Calculated properties

The (100) face of ZrTiTe3 (space group No. 11) (13.5 Å slab) was studied in SCAN+rVV10, where its work function equals 5.00 eV.